Relaxed structures from a DFT study of Cd on Ti's site at the I2 stacking fault on (0001) in Ti (P63/mmc)

They can include metastable forms and reference structures, such as a clean host or a free molecule. Learned potentials proposed many of the starting structures, and made any amorphous part.

A guest at one site (CdTi119, net moment 0.1 μB), relaxed in r2SCAN:
120
Lattice="8.8077 -5.0851 0 0 10.1703 0 -1.468 -0.8475 23.2781" pbc="T T T"
Ti 5.87 -3.389 2.267
Ti 1.465 -0.846 2.267
Ti 4.405 -0.846 2.276
Ti 7.337 -0.847 2.276
Ti 0 1.692 2.267
Ti 2.937 1.696 2.266
Ti 5.872 1.693 2.276
Ti 1.47 4.238 2.276
Ti 4.402 4.239 2.276
Ti 7.342 4.239 2.268
Ti 0 6.778 2.267
Ti 2.935 6.778 2.276
Ti 4.392 -2.537 4.583
Ti 7.335 -2.541 4.586
Ti -0.001 -0.001 4.626
Ti 2.939 0.004 4.586
Ti 5.872 -0.001 4.599
Ti 1.473 2.543 4.586
Ti 4.414 2.548 4.583
Ti 7.34 2.539 4.585
Ti -0.001 5.072 4.583
Ti 2.936 5.086 4.599
Ti 5.869 5.088 4.585
Ti 1.467 7.622 4.586
Ti 5.838 -3.372 6.888
Ti 7.344 -0.855 6.927
Ti 1.466 -0.847 6.869
Ti 4.394 -0.849 6.927
Ti -0.001 1.693 6.869
Ti 2.969 1.714 6.887
Ti 5.874 1.703 6.926
Ti 1.461 4.23 6.927
Ti 4.413 4.236 6.926
Ti 7.34 4.238 6.871
Ti -0.001 6.742 6.888
Ti 2.931 6.788 6.927
Ti 4.399 -2.541 9.272
Ti 7.307 -2.505 9.253
Cd -0.001 0 9.299
Ti 2.983 0.008 9.254
Ti 5.871 -0.001 9.259
Ti 4.407 2.545 9.272
Ti 7.323 2.496 9.252
Ti 1.499 2.579 9.254
Ti -0.001 5.08 9.272
Ti 2.935 5.085 9.259
Ti 5.823 5.094 9.252
Ti 1.484 7.58 9.253
Ti 2.972 -1.714 11.645
Ti 5.893 -1.706 11.604
Ti 4.384 0.837 11.605
Ti 7.341 0.872 11.605
Ti 0.002 3.431 11.645
Ti 2.917 3.379 11.605
Ti 5.838 3.37 11.646
Ti 4.426 5.922 11.605
Ti 1.469 5.957 11.604
Ti 7.306 -4.217 11.685
Ti 1.505 0.869 11.682
Ti 0.001 8.435 11.685
Ti 1.47 -0.846 13.937
Ti 0.002 1.697 13.937
Ti 7.338 4.237 13.938
Ti 5.863 -3.383 13.954
Ti 4.408 -0.842 13.961
Ti 7.334 -0.849 13.961
Ti 2.945 1.7 13.953
Ti 5.876 1.691 13.961
Ti 1.475 4.238 13.961
Ti 4.403 4.243 13.961
Ti 0.001 6.769 13.954
Ti 2.932 6.776 13.961
Ti 7.341 -4.238 16.293
Ti 2.934 -1.693 16.289
Ti 5.87 -1.693 16.286
Ti 1.468 0.848 16.292
Ti 4.407 0.849 16.286
Ti 7.34 0.845 16.285
Ti 0.001 3.388 16.289
Ti 2.939 3.392 16.286
Ti 5.875 3.392 16.291
Ti 1.469 5.93 16.286
Ti 4.402 5.934 16.285
Ti 0.001 8.476 16.293
Ti 5.872 -3.39 18.596
Ti 1.468 -0.847 18.596
Ti 4.403 -0.847 18.598
Ti 7.34 -0.849 18.597
Ti 0.001 1.695 18.596
Ti 2.935 1.695 18.596
Ti 5.872 1.695 18.597
Ti 1.468 4.237 18.598
Ti 4.404 4.238 18.597
Ti 7.34 4.238 18.597
Ti 0 6.78 18.596
Ti 2.935 6.781 18.597
Ti 7.339 -4.237 20.918
Ti 2.937 -1.695 20.919
Ti 5.871 -1.695 20.918
Ti 1.468 0.848 20.917
Ti 4.404 0.847 20.918
Ti 7.34 0.847 20.915
Ti 0 3.391 20.919
Ti 2.936 3.39 20.918
Ti 5.871 3.39 20.919
Ti 1.468 5.932 20.918
Ti 4.404 5.933 20.915
Ti 0 8.474 20.918
Ti 5.871 -3.39 23.233
Ti 1.468 -0.847 23.233
Ti 4.404 -0.848 23.235
Ti 7.339 -0.849 23.231
Ti 0 1.695 23.233
Ti 2.937 1.696 23.231
Ti 5.872 1.695 23.232
Ti 1.468 4.238 23.235
Ti 4.404 4.238 23.232
Ti 7.34 4.238 23.235
Ti -0.001 6.779 23.233
Ti 2.934 6.78 23.231

A guest at one site (CdTi119), relaxed in r2SCAN:
120
Lattice="8.8077 -5.0851 0 0 10.1703 0 -1.468 -0.8475 23.2781" pbc="T T T"
Ti 5.872 -3.39 2.274
Ti 7.35 -0.853 2.275
Ti 1.467 -0.846 2.267
Ti 4.404 -0.846 2.266
Ti 0.001 1.694 2.267
Ti 2.935 1.695 2.332
Ti 5.871 1.694 2.266
Ti 1.47 4.237 2.266
Ti 4.402 4.238 2.266
Ti 7.33 4.232 2.275
Ti 0 6.78 2.274
Ti 2.936 6.792 2.275
Ti 7.343 -2.555 4.583
Ti 4.412 -2.534 4.582
Ti -0.031 -0.018 4.562
Ti 2.935 -0.018 4.569
Ti 5.9 -0.017 4.562
Ti 7.335 2.529 4.583
Ti 1.452 2.55 4.569
Ti 4.418 2.551 4.569
Ti 0.012 5.088 4.582
Ti 2.935 5.119 4.562
Ti 5.858 5.087 4.583
Ti 1.459 7.637 4.583
Ti 5.871 -3.391 6.932
Ti 1.408 -0.85 6.919
Ti 4.462 -0.851 6.918
Ti 7.382 -0.873 6.933
Ti -0.032 1.645 6.919
Ti 5.902 1.645 6.918
Cd 2.935 1.695 6.95
Ti 7.296 4.212 6.933
Ti 1.494 4.29 6.918
Ti 4.375 4.289 6.918
Ti -0.001 6.78 6.932
Ti 2.935 6.829 6.933
Ti 7.35 -2.56 9.277
Ti 4.411 -2.524 9.278
Ti -0.046 -0.026 9.286
Ti 2.935 -0.047 9.293
Ti 5.915 -0.027 9.286
Ti 7.326 2.525 9.277
Ti 1.427 2.565 9.293
Ti 4.444 2.566 9.293
Ti 0.019 5.082 9.278
Ti 2.935 5.136 9.286
Ti 5.85 5.082 9.277
Ti 1.458 7.646 9.277
Ti 7.341 -4.231 11.629
Ti 2.936 -1.691 11.608
Ti 5.867 -1.697 11.63
Ti 1.47 0.849 11.593
Ti 4.402 0.849 11.593
Ti 7.34 0.854 11.63
Ti 0.004 3.388 11.608
Ti 2.936 3.388 11.593
Ti 5.869 3.388 11.608
Ti 1.464 5.929 11.63
Ti 4.409 5.93 11.63
Ti 0.006 8.473 11.629
Ti 2.937 1.695 13.941
Ti 5.873 -3.389 13.965
Ti 1.469 -0.844 13.955
Ti 4.404 -0.845 13.955
Ti 7.343 -0.849 13.961
Ti 0.003 1.695 13.955
Ti 5.87 1.695 13.955
Ti 1.47 4.237 13.955
Ti 4.403 4.236 13.955
Ti 7.337 4.236 13.96
Ti 0.001 6.781 13.965
Ti 2.937 6.784 13.961
Ti 7.342 -4.237 16.283
Ti 2.936 -1.695 16.281
Ti 5.872 -1.693 16.285
Ti 1.47 0.849 16.279
Ti 4.403 0.849 16.278
Ti 7.339 0.848 16.285
Ti 0 3.39 16.281
Ti 2.937 3.389 16.278
Ti 5.873 3.391 16.282
Ti 1.47 5.932 16.285
Ti 4.403 5.932 16.285
Ti 0.001 8.477 16.283
Ti 5.872 -3.392 18.596
Ti 1.469 -0.848 18.594
Ti 4.402 -0.845 18.592
Ti 7.343 -0.847 18.596
Ti 0 1.696 18.594
Ti 2.938 1.696 18.593
Ti 5.871 1.693 18.594
Ti 1.469 4.235 18.592
Ti 4.402 4.238 18.594
Ti 7.342 4.239 18.595
Ti -0.001 6.782 18.596
Ti 2.938 6.782 18.596
Ti 7.342 -4.237 20.917
Ti 2.935 -1.694 20.916
Ti 5.871 -1.695 20.911
Ti 1.469 0.848 20.914
Ti 4.403 0.849 20.916
Ti 7.34 0.848 20.919
Ti 0.001 3.388 20.916
Ti 2.937 3.389 20.916
Ti 5.873 3.391 20.91
Ti 1.468 5.932 20.911
Ti 4.404 5.932 20.919
Ti 0.002 8.477 20.917
Ti 5.872 -3.386 23.228
Ti 4.41 -0.851 23.224
Ti 1.468 -0.837 23.23
Ti 7.337 -0.85 23.228
Ti 0.009 1.69 23.23
Ti 2.927 1.69 23.231
Ti 5.872 1.699 23.228
Ti 1.468 4.245 23.224
Ti 4.407 4.236 23.228
Ti 7.334 4.234 23.225
Ti 0.004 6.779 23.228
Ti 2.933 6.778 23.228

A guest at one site (CdTi119), relaxed in r2SCAN:
120
Lattice="8.8077 -5.0851 0 0 10.1703 0 -1.468 -0.8475 23.2781" pbc="T T T"
Ti 0 0 0.011
Ti 5.848 -3.376 2.248
Ti 1.489 -0.86 2.243
Ti 0 1.719 2.243
Ti 2.96 1.709 2.249
Ti 7.319 4.226 2.244
Ti 0 6.753 2.248
Ti 7.329 -0.862 2.269
Ti 4.396 -0.831 2.27
Ti 5.89 1.694 2.269
Ti 1.478 4.223 2.27
Ti 4.412 4.254 2.269
Ti 2.918 6.779 2.269
Ti 4.372 -2.525 4.593
Ti 7.292 -2.544 4.593
Cd 0 0 4.601
Ti 2.958 0.042 4.594
Ti 5.871 0 4.594
Ti 1.515 2.541 4.594
Ti 7.365 2.502 4.594
Ti 4.435 2.561 4.593
Ti -0.001 5.049 4.593
Ti 2.935 5.084 4.594
Ti 5.849 5.127 4.594
Ti 1.443 7.587 4.593
Ti 7.331 -0.861 6.936
Ti 4.396 -0.835 6.936
Ti 5.886 1.694 6.936
Ti 1.475 4.224 6.936
Ti 4.411 4.25 6.936
Ti 2.92 6.779 6.936
Ti 5.848 -3.377 6.955
Ti 1.491 -0.861 6.958
Ti 0 1.722 6.958
Ti 2.959 1.709 6.955
Ti 7.316 4.224 6.958
Ti -0.001 6.753 6.955
Ti 0 0 9.209
Ti 4.394 -2.539 9.269
Ti 7.34 -2.545 9.281
Ti 2.933 0 9.281
Ti 5.87 -0.001 9.267
Ti 1.467 2.54 9.281
Ti 4.411 2.547 9.269
Ti 7.341 2.543 9.281
Ti -0.002 5.075 9.269
Ti 2.934 5.084 9.267
Ti 5.873 5.085 9.281
Ti 1.466 7.629 9.281
Ti 7.342 -4.24 11.617
Ti 2.94 -1.696 11.626
Ti 5.869 -1.693 11.618
Ti 1.467 0.847 11.617
Ti 7.342 0.842 11.617
Ti 4.408 0.852 11.618
Ti 0.001 3.394 11.626
Ti 2.942 3.391 11.618
Ti 5.87 3.389 11.627
Ti 1.468 5.929 11.618
Ti 4.4 5.937 11.617
Ti -0.001 8.478 11.617
Ti 5.874 -3.391 13.95
Ti 0.001 6.782 13.95
Ti 1.468 -0.846 13.952
Ti 4.406 -0.847 13.954
Ti 7.34 -0.847 13.955
Ti 0.001 1.694 13.952
Ti 2.935 1.695 13.951
Ti 5.872 1.694 13.953
Ti 1.469 4.239 13.954
Ti 4.404 4.238 13.953
Ti 7.342 4.239 13.954
Ti 2.936 6.78 13.955
Ti 7.34 -4.235 16.282
Ti 2.936 -1.691 16.282
Ti 5.87 -1.697 16.28
Ti 1.466 0.846 16.28
Ti 4.406 0.847 16.28
Ti 7.34 0.851 16.279
Ti 0.003 3.388 16.282
Ti 2.936 3.393 16.28
Ti 5.871 3.389 16.283
Ti 1.465 5.932 16.28
Ti 4.407 5.931 16.279
Ti 0.003 8.474 16.282
Ti 5.872 -3.391 18.593
Ti 1.468 -0.848 18.594
Ti 4.404 -0.847 18.594
Ti 7.34 -0.848 18.585
Ti 0 1.695 18.594
Ti 2.936 1.695 18.586
Ti 5.871 1.695 18.593
Ti 1.469 4.238 18.594
Ti 4.404 4.237 18.593
Ti 7.34 4.238 18.592
Ti 0 6.781 18.593
Ti 2.936 6.78 18.585
Ti 7.34 -4.249 20.912
Ti 2.937 -1.702 20.911
Ti 5.877 -1.691 20.91
Ti 7.339 0.838 20.906
Ti 1.476 0.852 20.907
Ti 4.397 0.85 20.911
Ti -0.005 3.395 20.911
Ti 2.935 3.383 20.911
Ti 5.881 3.396 20.913
Ti 1.474 5.935 20.91
Ti 4.395 5.937 20.906
Ti -0.01 8.481 20.912
Ti 5.87 -3.391 23.217
Ti 7.34 -0.858 23.232
Ti 1.468 -0.845 23.218
Ti 4.404 -0.848 23.227
Ti 0.002 1.694 23.218
Ti 2.946 1.701 23.233
Ti 5.874 1.694 23.218
Ti 1.468 4.238 23.227
Ti 4.404 4.24 23.218
Ti -0.002 6.779 23.217
Ti 2.926 6.786 23.232

A guest at one site (CdTi119), relaxed in r2SCAN:
120
Lattice="8.8077 -5.0851 0 0 10.1703 0 -1.468 -0.8475 23.2781" pbc="T T T"
Ti 5.871 -3.39 2.281
Ti 7.368 -0.864 2.277
Ti 1.422 -0.844 2.281
Ti 4.449 -0.845 2.281
Ti -0.02 1.653 2.281
Cd 2.935 1.695 2.275
Ti 5.891 1.654 2.281
Ti 7.31 4.22 2.277
Ti 1.493 4.276 2.281
Ti 4.378 4.275 2.281
Ti 0 6.78 2.281
Ti 2.936 6.813 2.277
Ti 7.346 -2.553 4.604
Ti 4.409 -2.532 4.605
Ti -0.027 -0.016 4.626
Ti 2.935 -0.022 4.629
Ti 5.897 -0.016 4.625
Ti 7.332 2.531 4.604
Ti 1.448 2.553 4.629
Ti 4.422 2.553 4.629
Ti 0.012 5.084 4.605
Ti 2.935 5.115 4.625
Ti 5.858 5.084 4.604
Ti 1.462 7.639 4.604
Ti 5.871 -3.391 6.93
Ti 7.347 -0.853 6.934
Ti 1.464 -0.847 6.938
Ti 4.405 -0.847 6.939
Ti -0.002 1.691 6.938
Ti 2.934 1.694 6.872
Ti 5.872 1.691 6.938
Ti 1.469 4.239 6.939
Ti 4.4 4.24 6.938
Ti 7.329 4.232 6.933
Ti -0.001 6.78 6.93
Ti 2.935 6.789 6.934
Ti 4.405 -2.546 9.271
Ti 7.334 -2.541 9.27
Ti -0.004 -0.002 9.276
Ti 2.934 0.003 9.27
Ti 5.877 -0.004 9.277
Ti 1.47 2.539 9.27
Ti 4.402 2.542 9.269
Ti 7.342 2.544 9.27
Ti -0.003 5.088 9.271
Ti 2.934 5.091 9.277
Ti 5.874 5.087 9.27
Ti 1.467 7.622 9.27
Ti 7.341 -4.237 11.614
Ti 2.937 -1.693 11.611
Ti 5.873 -1.694 11.619
Ti 1.47 0.849 11.616
Ti 4.404 0.849 11.611
Ti 7.341 0.848 11.615
Ti 0.002 3.389 11.611
Ti 2.937 3.39 11.611
Ti 5.872 3.39 11.616
Ti 1.469 5.933 11.619
Ti 4.405 5.933 11.615
Ti 0.001 8.476 11.614
Ti 1.469 -0.853 13.95
Ti 4.399 -0.844 13.948
Ti -0.004 1.699 13.95
Ti 5.873 1.69 13.949
Ti 1.469 4.231 13.948
Ti 4.4 4.241 13.949
Ti 7.346 4.241 13.949
Ti 5.873 -3.396 13.951
Ti 7.347 -0.844 13.951
Ti 2.942 1.699 13.95
Ti -0.004 6.784 13.951
Ti 2.943 6.785 13.951
Ti 7.341 -4.237 16.282
Ti 2.936 -1.694 16.281
Ti 5.873 -1.694 16.269
Ti 1.469 0.848 16.275
Ti 4.405 0.849 16.281
Ti 7.341 0.848 16.282
Ti 0.001 3.39 16.281
Ti 2.937 3.39 16.281
Ti 5.873 3.391 16.269
Ti 1.469 5.933 16.269
Ti 4.405 5.933 16.282
Ti 0.001 8.476 16.282
Ti 5.871 -3.381 18.587
Ti 4.414 -0.853 18.583
Ti 7.331 -0.851 18.588
Ti 1.468 -0.834 18.588
Ti 0.012 1.689 18.588
Ti 2.925 1.689 18.589
Ti 5.874 1.704 18.587
Ti 1.468 4.25 18.583
Ti 4.413 4.234 18.587
Ti 7.33 4.232 18.584
Ti 0.008 6.775 18.587
Ti 2.929 6.775 18.588
Ti 7.339 -4.24 20.9
Ti 2.938 -1.694 20.899
Ti 5.882 -1.701 20.919
Ti 4.405 0.845 20.9
Ti 7.34 0.848 20.91
Ti 0.002 3.391 20.899
Ti 2.934 3.392 20.9
Ti 5.862 3.384 20.919
Ti 1.468 5.944 20.919
Ti 4.404 5.933 20.91
Ti -0.002 8.476 20.9
Ti 1.468 0.847 20.973
Ti 2.948 -3.373 23.225
Ti 5.881 -3.409 23.225
Ti 1.467 -0.875 23.199
Ti 4.424 -0.86 23.204
Ti -0.024 1.708 23.199
Ti 2.959 1.708 23.198
Ti 5.862 1.675 23.225
Ti -1.447 4.24 23.225
Ti 4.382 4.239 23.225
Ti 7.318 4.225 23.204
Ti 1.467 4.261 23.204
Ti -0.012 6.797 23.225

A guest at one site (CdTi119), relaxed in r2SCAN:
120
Lattice="8.8077 -5.0851 0 0 10.1703 0 -1.468 -0.8475 23.2781" pbc="T T T"
Ti 5.85 -3.377 2.31
Ti 1.491 -0.86 2.315
Ti 7.33 -0.862 2.29
Ti 4.395 -0.832 2.289
Ti 0 1.721 2.315
Ti 2.959 1.708 2.31
Ti 5.89 1.694 2.289
Ti 1.477 4.222 2.289
Ti 7.317 4.224 2.316
Ti 4.412 4.254 2.289
Ti 0.001 6.755 2.31
Ti 2.918 6.779 2.29
Ti -0.001 0 4.54
Ti 4.393 -2.538 4.596
Ti 7.337 -2.543 4.611
Ti 2.937 0.003 4.61
Ti 5.87 -0.001 4.601
Ti 1.471 2.542 4.61
Ti 4.414 2.549 4.596
Ti 7.341 2.539 4.61
Ti -0.001 5.074 4.596
Ti 2.934 5.084 4.601
Ti 5.869 5.088 4.61
Ti 1.466 7.625 4.611
Ti 5.863 -3.385 6.937
Ti 4.404 -0.856 6.933
Ti 1.458 -0.843 6.931
Ti 7.344 -0.841 6.934
Ti 0 1.684 6.931
Ti 2.945 1.7 6.936
Ti 5.863 1.696 6.934
Ti 1.461 4.242 6.933
Ti 4.4 4.23 6.934
Ti 7.347 4.242 6.931
Ti 0 6.77 6.937
Ti 2.943 6.781 6.934
Ti 4.405 -2.544 9.272
Ti 7.341 -2.543 9.264
Ti -0.002 -0.001 9.263
Ti 2.934 0 9.264
Ti 5.87 -0.001 9.265
Ti 1.467 2.541 9.264
Ti 4.402 2.541 9.272
Ti 7.339 2.542 9.263
Ti -0.001 5.087 9.272
Ti 2.934 5.084 9.265
Ti 5.87 5.085 9.263
Ti 1.468 7.629 9.264
Ti 7.339 -4.236 11.611
Ti 2.937 -1.693 11.613
Ti 5.873 -1.695 11.613
Ti 1.467 0.847 11.609
Ti 4.405 0.846 11.612
Ti 7.338 0.849 11.611
Ti 0.002 3.39 11.613
Ti 2.935 3.391 11.612
Ti 5.874 3.391 11.613
Ti 1.469 5.933 11.613
Ti 4.405 5.93 11.611
Ti 0.001 8.474 11.611
Ti 5.873 -3.392 13.947
Ti 1.467 -0.848 13.947
Ti 4.406 -0.846 13.95
Ti 7.341 -0.847 13.943
Ti 0 1.695 13.947
Ti 2.935 1.695 13.943
Ti 5.872 1.697 13.948
Ti 1.47 4.239 13.95
Ti 4.405 4.237 13.948
Ti 7.341 4.238 13.947
Ti -0.001 6.782 13.947
Ti 2.937 6.781 13.943
Ti 7.34 -4.248 16.276
Ti 2.938 -1.7 16.273
Ti 5.877 -1.692 16.273
Ti 7.339 0.839 16.269
Ti 1.476 0.852 16.269
Ti 4.399 0.85 16.274
Ti -0.004 3.394 16.273
Ti 2.936 3.384 16.274
Ti 5.882 3.396 16.276
Ti 1.473 5.936 16.273
Ti 4.396 5.937 16.269
Ti -0.009 8.481 16.276
Ti 5.87 -3.392 18.578
Ti 7.34 -0.858 18.592
Ti 1.468 -0.845 18.578
Ti 4.404 -0.847 18.588
Ti 0.002 1.694 18.578
Ti 2.945 1.7 18.592
Ti 5.874 1.694 18.578
Ti 1.468 4.238 18.588
Ti 4.404 4.24 18.578
Ti 7.341 4.238 18.65
Ti -0.002 6.779 18.578
Ti 2.927 6.786 18.592
Ti 7.34 -4.213 20.885
Ti 2.928 -1.68 20.908
Ti 5.862 -1.71 20.907
Ti 4.422 0.847 20.908
Ti 7.34 0.822 20.886
Ti 1.49 0.86 20.887
Ti 0.009 3.375 20.908
Ti 2.945 3.406 20.908
Ti 5.852 3.378 20.885
Ti 1.45 5.932 20.907
Ti 4.382 5.946 20.886
Ti 0.021 8.463 20.885
Ti 5.827 -3.393 23.234
Ti 7.339 -0.88 23.234
Ti 1.487 -0.807 23.234
Ti 4.403 -0.848 23.235
Ti 0.045 1.691 23.234
Ti 2.965 1.712 23.234
Ti 5.898 1.659 23.234
Ti 1.467 4.237 23.235
Cd 7.34 4.238 23.24
Ti 4.386 4.279 23.234
Ti -0.025 6.743 23.234
Ti 2.908 6.796 23.234
